First-principles data

At the r²SCAN level, monoclinic CuTi$_{8}$C$_{4}$ (space group No. 12) shows a nearest neighbours (Ti–C) of 2.09 Å and a nearest neighbours (Ti–Cu) of 2.95 Å. At the HSE06 level, monoclinic InTlP$_{2}$S$_{7}$ (space group No. 5) shows a theoretical band gap of 2.9 eV. According to r²SCAN, trigonal Zn$_{2}$CaSrSi$_{2}$ (space group No. 164) has a plasma frequency of 1.60 eV, a rms Fermi velocity of 3.50 ×10⁵ m/s, a resistivity times mean free path of 84.7 ×10⁻¹⁶ Ω m², a lowest plasma frequency of 0.96 eV, a highest plasma frequency of 1.83 eV and a resistivity times mean free path along best axis of 69.7 ×10⁻¹⁶ Ω m². At the r²SCAN level, cubic AlPtIrSc (space group No. 216) shows a plasma frequency of 5.84 eV, a rms Fermi velocity of 6.31 ×10⁵ m/s and a resistivity times mean free path of 9.46 ×10⁻¹⁶ Ω m². According to r²SCAN+U, monoclinic CrGaF$_{4}$ (space group No. 15) has an electrons per atom (filled shells, Ga 4s) of 1.8, a band centre from the valence band top (filled shells, Ga 4s) of -1.93 eV, an electrons per atom (filled shells, Ga 4p) of 0.6, a band centre from the valence band top (filled shells, Ga 4p) of -3.96 eV, an electrons per atom (filled shells, Cr 3d) of 3.9 and a band centre from the valence band top (filled shells, Cr 3d) of -3.62 eV. According to r²SCAN, monoclinic Ag$_{4}$Ca$_{3}$Sr$_{2}$ (space group No. 14) has a states at the Fermi level of 0.56 per eV per atom. According to r²SCAN, orthorhombic InPt$_{2}$Sr$_{2}$ (space group No. 71) has a plasma frequency of 3.92 eV, a rms Fermi velocity of 5.30 ×10⁵ m/s, a resistivity times mean free path of 19.1 ×10⁻¹⁶ Ω m², a lowest plasma frequency of 2.57 eV, a highest plasma frequency of 5.36 eV and a resistivity times mean free path along best axis of 12.1 ×10⁻¹⁶ Ω m². At the r²SCAN+rVV10 level, trigonal PuAgRbCl$_{6}$ (space group No. 163) shows an electron density of states mass of 15 m_e, an effective density of conduction states at 300 K of 1.4e+21 per cm³, a distance to the next conduction band of its spin of 0.00 eV, a distance to the conduction bottom of the other spin of 1.08 eV, a hole mass of 16 m_e and a hole density of states mass of 8.8 m_e. At the r²SCAN+rVV10 level, K3Y3TiSe8 (space group R-3m) shows an electron mass (in the ab plane) of 1.6 m_e and an electron mass (along c) of 8.9 m_e. According to r²SCAN, HfTaNb6 (space group Amm2) has a formation energy of 0.0 eV per atom. At the r²SCAN level, monoclinic AmPuAl$_{2}$O$_{6}$ (space group No. 8) (remark: One compound that might be among its lowest competing phases, Pu9AmO20 (structure by analogy, space group P-1, with 30 atoms in its primitive cell), went uncalculated, so the energy above the hull may be too low) shows an energy above hull of 6 meV/atom. At the r²SCAN+rVV10 level, orthorhombic ZrBa$_{2}$OSe$_{3}$ (space group No. 71) shows an electron mass (along c) of 0.36 m_e, an electron mass (along b) of 0.52 m_e and an electron mass (along a) of 2.0 m_e. According to r²SCAN+rVV10, tetragonal La$_{4}$CBi$_{2}$ (space group No. 139) has a volume of 32 Å³ per atom. According to HSE06, cubic Co$_{2}$HgS$_{4}$ (space group No. 227) has a theoretical least direct gap of 2.00 eV, a theoretical band gap with spin-orbit coupling of 1.36 eV and a theoretical least direct gap with spin-orbit coupling of 1.97 eV. At the r²SCAN+U level, tetragonal MnNdO$_{4}$ (space group No. 141) shows a volume of 14 Å³ per atom. At the r²SCAN level, tetragonal Sn$_{3}$Rh$_{4}$YLa$_{2}$ (space group No. 115) shows a formation energy of -0.8 eV per atom. At the r²SCAN+U level, monoclinic GaMnCaSrO$_{5}$ (space group No. 5) shows a shear modulus of 64.5 GPa, a Young's modulus of 166 GPa, a Poisson ratio of 0.29, a density of 4.80 g/cm³, a hydrostatic bulk modulus of 132 GPa and a universal anisotropy index of 0.18. According to r²SCAN, tetragonal GaCuLaGe$_{2}$ (space group No. 119) has a field gradient Vzz (La) of 5.34 ×10²¹ V/m², a field gradient's asymmetry (La) of 0.00, a quadrupole coupling size (La) of 26.6 MHz, a highest NQR line (La) of 5.70 MHz, a field gradient Vzz (Cu) of -1.87 ×10²¹ V/m² and a field gradient's asymmetry (Cu) of 0.00. According to r²SCAN, Zr2AlAs (space group Amm2) has an elastic constant (C11) of 204 GPa, an elastic constant (C12) of 114 GPa, an elastic constant (C13) of 64.4 GPa, an elastic constant (C22) of 192 GPa, an elastic constant (C23) of 58.7 GPa and an elastic constant (C33) of 280 GPa. According to r²SCAN+rVV10, orthorhombic MgK$_{2}$CsBr$_{5}$ (space group No. 71) has a quadrupole coupling size (K) of 1.43 MHz, a highest NQR line (K) of 0.727 MHz, a field gradient Vzz (Mg) of 0.109 ×10²¹ V/m², a field gradient's asymmetry (Mg) of 0.76, a quadrupole coupling size (Mg) of 0.524 MHz and a highest NQR line (Mg) of 0.144 MHz. According to r²SCAN, MnY4OS6 (space group P6_3mc) has a field gradient Vzz (Mn) of 0.56 ×10²¹ V/m², a field gradient's asymmetry (Mn) of 0.00, a quadrupole coupling size (Mn) of 4.48 MHz, a highest NQR line (Mn) of 1.34 MHz, a field gradient Vzz (O) of 0.70 ×10²¹ V/m² and a field gradient's asymmetry (O) of 0.00. At the HSE06 level, tetragonal AgCaSeF (space group No. 129) shows a theoretical least direct gap of 2.05 eV and a theoretical band gap with spin-orbit coupling of 1.96 eV. At the r²SCAN with spin–orbit coupling level, CsTa3O12Se2 (space group P-3m1) shows a r2SCAN gap with the coupling of 3.08 eV. According to r²SCAN, Sr6Ca2La (space group P-1) has a nearest neighbours (Ca–La) of 4.04 Å, a nearest neighbours (Sr–Sr) of 4.04 Å, a nearest neighbours (Sr–Ca) of 4.05 Å and a nearest neighbours (Sr–La) of 4.05 Å.